Formula  Symmetry  Case  Theory  Remark  Magnetic moment [μB per atom]  experiment
CoAg  R-3m  -  GGA-PBE  -  0.88  -
Fe3Al  Fm-3m  -  SCAN  -  1.83  saturation moment per atom 1.3 μB
CrNbS4  Cmmm  +2% [001] uniaxial strain  GGA-PBEsol  -  0.43  -
CoPd  R-3m  -1.5% uniaxial strain along [0001], other dimensions held  RPBE  -  1.07  unstrained CoPd (phase not stated): saturation moment per atom 1.16 μB
VNbO4  Pmma  magnetic ordering: ferromagnetic  PBE+U  -  0.33  -
TiFe5O8  R-3m  -  PBE+U  -  0.14  -
NbCoCu  Imma  +2.4% axial strain along [001] at fixed cross-section  GGA-PBEsol  doubtful  0.12  -
Ba3V2MoO9  P1  -  r²SCAN  -  0.27  -
ScBiMn2O6  R3  -  rSCAN  -  0.80  -
Cu2HfVO4  P4/mmm  -  WC  -  0.29  -
VSe2  P-3m1  on the lattice of SnSe2  LDA  -  0.38  -
Sr2NiWO6  I4/m  P = 10 GPa  GGA-PBE  -  0.20  -
LiFeHf2O6  Amm2  -  HSE  not the ground state  0.50  -
Mn2P2S3Se3  R3  -  HSE  -  0.00  -
Fe3B2O6  Pnnm  -  r²SCAN  -  0.00  -
MnRhNiSn  F-43m  P = 5 GPa  GGA-PBEsol  -  1.04  MnRhNiSn (L2_1 Heusler, Fm-3m) at ambient pressure: saturation moment per atom 1.01 μB